According to HSE06 hybrid DFT, the (100) surface of CsPb2F5 (I4/mmm) (7.1 Å film) (remark: doubtful: the cell's symmetry or starting geometry may have kept it from a lower structure) has a mean distance to the nearest neighbour of 2.416 Å, a distance between the film's outermost nuclei of 4.800 Å and a shortest distance between two atoms of 2.272 Å.